Simulation summary

We ran LAK on A15 AuZr3 [Pm-3n, #223] and found that its density of states within about 0.2 eV of the Fermi energy is 0.940 states/eV per atom.
When MnS6F2 [C2/m, #12] ((010) in-plane biaxial strain of -1.2%) is calculated with r2SCAN+rVV10, the cell volume per atom is 18.2 Å3/atom.
We ran r2SCAN+rVV10 on Au6PtCoMn [Cm, #8] and found that its net magnetization is 0.73 Bohr magnetons per atom.
We ran LDA on C17H15AsO4 [P1, #1] (remark: doubtful) and found that its effective mass of electrons is 3.30 m0.
When SnPo [F-43m, #216] is calculated with HSE06, the cell volume per atom is 48.6 Å3/atom.
We ran HSE06 on MoTa [C2/m, #12] and found that its cell volume per atom is 16.6 Å3/atom.
When MnLiCs2Cl6 [Fm-3m, #225] is calculated with SevenNet-l3i5 (machine-learned potential), the longitudinal wave velocity of the polycrystalline aggregate is 3.396 km/s, the polycrystalline shear wave velocity is 1.779 km/s and the Debye temperature from elastic constants is 197.2 K.
When In7P4As3 [R3m, #160] (R3m site ordering, fraction of unlike pairs = 14%) is calculated with GW (G0W0@r2SCAN), the theoretical smallest valence-to-conduction band gap at the same k-point is 0.716 eV.
We ran PBEsol on ordered Zr0.5Ti2.5S4 [Cmmm, #65] (+1.5% axial strain in the [001] direction) and found that its cell volume per atom is 16.6 Å3/atom.
When ordered Mg0.5Zn0.5S0.75Se0.25 [Cmm2, #35] is calculated with PBEsol, the mass density is 3.399 g/cm3, the average nearest-neighbor distance is 2.380 Å, the lattice parameter a is 7.844 Å, the length of lattice vector b is 7.882 Å, the lattice parameter c is 5.603 Å and the mean Zn-site bond distance (CN = 4) is 2.369 Å.
When NaCa3Ta4N8 [R-3m] is calculated with r2SCAN, the density of states within about 0.4 eV of the Fermi energy is 0.288 states/eV per atom.
When Cu2FeAlO4 [P-3m1] (+1% biaxial strain in the (10-10) plane) is calculated with PBEsol, the density of states within about 0.2 eV of the Fermi energy is 0.415 states/eV per atom, the spin polarization ratio near the Fermi energy is -99.83 %, the largest local magnetic moment (spin contribution) is 0.999 μ_B and the average in-plane normal stress (+ tensile, − compressive) is 3.822 GPa.